DFT results

Within transition-state theory with Eckart tunneling on r2SCAN-D4//ωB97X-D3(BJ), the gas-phase protolysis Ta(NH2)3I2 + NH3 → Ta(NH2)4I + HI (remark: the same calculation in ωB97M-V missed its lab check on rates) is found to have a decadic logarithm of the reaction rate constant in cm³ per molecule per second at 100 °C in the high-pressure limit of -16.9, a decadic logarithm of the reaction rate constant in cm³ per molecule per second at 200 °C in the high-pressure limit of -15.9, a decadic logarithm of the reaction rate constant in cm³ per molecule per second at 300 °C in the high-pressure limit of -15.4 and a decadic logarithm of the reaction rate constant in cm³ per molecule per second at 400 °C in the high-pressure limit of -15.1.

Manganese at the carbon position in Ta2AlC (space group P6_3/mmc) was studied in DFT (r2SCAN), where its Bader charge on Mn equals -0.59 e, its magnetic moment on the Mn atom equals 0 Bohr magnetons, its relaxation volume equals 9.8 Å3, its shortest Mn-Ta interatomic distance equals 2.22 Å and its shortest Mn-C interatomic distance equals 2.26 Å.

A Ga atom (neighbours O at 1.87, 1.88 and 1.90 Å; H at 1.55 Å; nearest metal Zn at 2.83 Å; 1.55 Å from the defect) at an O vacancy holding two H (charge 0; as two H on metals; the missing O was bonded to 3 Ga; nearest metals Ga at 2.1 Å, Ga at 2.3 Å, Ga at 2.9 Å, Zn at 3.0 Å and Ga at 3.2 Å) in amorphous In-Ga-Zn-O (In:Ga:Zn = 1:4:1) was studied in HSE06 ΔSCF on r2SCAN geometries (remark: not checked against measurements; a learned potential made the glass; includes a lasting rearrangement of the glass), where its ΔE_B(Ga 2p) with respect to the pristine-film Ga average equals -0.18 eV.

Ni on Y's site in YAG (Y3Al5O12) (space group Ia-3d) was studied in hybrid DFT (HSE06) (remark: less sure for a partly filled d or f shell; the host's gap may be too narrow; this method missed its lab check), where its donor level (0/+) above E_v equals 0.93 eV, its donor level (0/+) below E_c equals 5.35 eV, its acceptor level (-/0) above E_v equals 1.30 eV, its acceptor level (-/0) below E_c equals 4.99 eV, its double acceptor level (2-/-) above E_v equals 5.17 eV and its double acceptor level (2-/-) below E_c equals 1.11 eV.

Sc on Ta's site in ferroelectric LiTaO3 (space group R3c) was studied in r2SCAN with HSE06 band edges (remark: less sure for a partly filled d or f shell; the host's gap is unsure), where its double donor level (+/2+) above E_v equals 1.03 eV and its double donor level (+/2+) below E_c equals 4.41 eV.

Within DFT-PBEsol, anti-site disordering in trinickel silicide (space group Pm3̄m) (S = 0.74, where S = 1 is full order and S = 0 a random alloy, magnetic moments started ferromagnetic) is found to have a magnetic moment magnitude averaged over atoms of 0.02 Bohr magnetons and a highest absolute value of the atom-resolved magnetic moments m_i of 0.37 Bohr magnetons.

Co substituting for Al at the Σ5 (310)[001] symmetric tilt grain boundary in θ-CuAl2 (solute coverage 2.2 atoms/nm²) was studied in LAK + Landauer transport (remark: the same calculation in r2SCAN missed its lab check on pure metals' clean boundaries; may include another fault beside the boundary; may not be converged), where its excess specific resistance relative to the clean boundary equals 0.232 fΩ m², its area-normalized resistance equals 0.756 fΩ m², its mean probability of electron backscattering at the interface equals 40.7 % and its Landauer conductance per unit cross-sectional area equals 0.5384 ×10¹⁵ S/m².

gaseous Mn(C11H25NPTe)2 (C11H25NPTe has SMILES CC(C)[N-]P(=[Te])(C(C)(C)C)C(C)(C)C) (from the crystal with space group P21/c, Z = 4 per primitive cell) was studied in rev-vdW-DF2 (remark: the crystal's bond lengths may be wrong, to judge by measurements), where its permanent electric dipole moment (μ) equals 3.45 D, its Mn-Te bond length (avg.) equals 2.794 Å, its Mn-N bond length (avg.) equals 2.042 Å and its Mn-P bond length (avg.) equals 2.936 Å.

Within rev-vdW-DF2, SiH₂I₂ on EtCp-precovered (1.9 nm⁻²) Ni/Si-terminated NiSi(111) (in-plane cell area 1.54 nm²) is found to have a net Bader charge of the adsorbate of -0.30 e, a change in work function due to adsorption of 0.42 eV and a highest harmonic vibrational frequency of the adsorbate of 1980 cm-1.

the reaction Zr(N(CH3)2)3(Cp)* → Zr(cyclo[CCHCHCHCH])(N(CH3)2)3* + H* on Si-terminated ZrSi2(021) (axes c < a < b) was studied in optB88-vdW//rev-vdW-DF2 (remark: the same calculation in rev-vdW-DF2 missed its lab check), where its E_a from the adsorbed reactant equals 0.64 eV and its E_TS relative to the gas-phase reactant equals -0.85 eV.

Within r2SCAN + T-matrix and Boltzmann transport, interstitial Pt in zinc-blende GaAs (space group F-43m) (neutral) (remark: this method missed its lab check; rough, as an atom is too loosely held to be harmonic) is found to have a lattice thermal conductivity at 300 K for a defect concentration of 1 × 10¹⁷ cm⁻³ of 42.3 W/(m·K), a lattice thermal conductivity at 300 K for a defect concentration of 1 × 10¹⁸ cm⁻³ of 40.9 W/(m·K), a κ_lat(300 K) at a defect concentration of 1×10¹⁹ cm⁻³ of 33.8 W/(m·K), a lattice thermal conductivity κ_L (300 K, 1e20 defects/cm³) of 16.3 W/(m·K) and a lattice thermal conductivity at 300 K for a defect concentration of 1 × 10²¹ cm⁻³ of 4.11 W/(m·K).

Substitutional Ca (Ca_C) in diamond (carbon) (q = -1, spin S = 1/2) was studied in r2SCAN + T-matrix (remark: not checked against measurements; leaves out scattering by the defect's spin or reorientation), where its frequency of the lowest phonon-scattering resonance, sharp or broad, determined from scattering phase shifts equals 3.9 THz.